First-principles data

Ba4N2HBr in R-3m, no. 166 | r2SCAN meta-GGA | calculated minimum direct band gap 1.406 eV
Zn2NI in P6_3/mmc, no. 194, at 0.5 GPa | HSE06 hybrid DFT | calculated Eg 0.0 eV
W2IrCuAl2 in F222, no. 22 | WC | DOS within ~0.2 eV of EF 0.390 states/eV per atom
Sr6Cu2AuBi3 in Immm, on the lattice of Ca6Cu2AuBi3 | r2SCAN meta-GGA | minimum optical phonon frequency ω_min at the Γ point (imaginary modes negative) 35.14 1/cm
LuIr in P63/mmc, +2.4% uniaxial strain along [0001] | HSE06 hybrid DFT | DOS within ~0.2 eV of EF 0.415 states/eV per atom | average vF 4.008 10⁵ m/s | elastic strain energy 2.400 meV/atom | σ (uniaxial, tension positive) 1.326 GPa
Ge3La2S6 in R3m, no. 160 | r2SCAN+rVV10 | DOS within ~0.4 eV of EF 0.259 states/eV per atom
Ta4GaSi in I422, on the lattice of Zr4GaSi | HSE06 hybrid DFT | calculated Eg 0.0 eV
In3AlPSb3 in R3m | MACE-MPA-0 (machine-learned potential) | VRH shear modulus G 19.02 GPa | Young's modulus (Voigt–Reuss–Hill average) 50.19 GPa | c11 76.62 GPa | c12 33.09 GPa | c13 28.58 GPa | c33 82.68 GPa
LaYO2H2 in P-4m2, no. 115, 1 + 1 superlattice | r2SCAN+D3(BJ) | ΔEf -2.5 eV/atom
BiNbO4 in C2/c, no. 15 | LC-ωPBE | minimum optical phonon frequency ω_min at the Γ point (imaginary modes negative) 36.87 1/cm
PtAu3 in P-6m2, no. 187 | EAM (force field) | volume 17 A^3/atom
Ag2Br3Cl in Pm, no. 6 | r2SCAN+D3(BJ) | minimum optical phonon frequency ω_min at the Γ point (imaginary modes negative) 30.63 1/cm
TaNb2V2 in Cmcm, no. 63 | HSE12 (remark: doubtful: it relaxed to a cell whose proportions differ from the given one's by over 8%) | volume 16 A^3/atom
CdCoNiPb in F-43m, no. 216, on the lattice of CdRhNiPb | r2SCAN meta-GGA | minimum optical phonon frequency ω_min at the Γ point (imaginary modes negative) 107.8 1/cm
MgZn4S4Te in R3m, no. 160 | HSE06 hybrid DFT | volume 22 A^3/atom
Pt6AuMn in Fm-3m, no. 225 | PET-OMat-S (machine-learned potential) (remark: not the ground state) | ΔEf -0.1 eV/atom
Al4PAs2Sb in P-4m2, no. 115, on the lattice of Ga4PAs2Sb | DFT (PBEsol) | calculated minimum direct band gap 0.923 eV
Sc4AsSe3 in Cmmm, no. 65, +2% biaxial strain in the (001) plane | vdW-DF2 | volume 23 A^3/atom
HfAuAl in P6_3/mmc, no. 194 | PET-MAD-S 1.6 (machine-learned potential) | volume 18 A^3/atom
Li2ScRhO4 in P2/m, no. 10 | DFT (PBEsol) (remark: doubtful) | ε∞ (isotropic average) 5.678 | directionally averaged long-wavelength refractive index 2.383
SrLaPd6Au4 in Immm, no. 71 | r2SCAN meta-GGA | highest phonon frequency at q = 0 for the cell used in the calculation 227.9 1/cm | mixing energy relative to SrPd3Au2 and LaPd3Au2 in the P6/mmm structure -6.828 meV/atom
MgCd3Te4 in Pmm2, no. 25, +2.4% shear strain between [001] and [010] | HSE06 hybrid DFT | minimum optical phonon frequency ω_min at the Γ point (imaginary modes negative) 35.22 1/cm
NbCo5 in Cmmm, no. 65 | SCAN+rVV10 | DOS within ~0.4 eV of EF 0.638 states/eV per atom | spin polarization near the Fermi level -37.96 % | maximum site-projected spin moment 1.703 μB
Ga4AlAs3Sb2 in R3m, no. 160 | HSE06 hybrid DFT | ΔEf -0.4 eV/atom